Calculated properties

1. TaRhCo2 (space group P4/mmm): DFT-PBEsol formation energy -0.4 eV/atom
2. HfSi2Ti (space group P4/mmm): PET-OMat-S (machine-learned potential) formation energy -0.5 eV/atom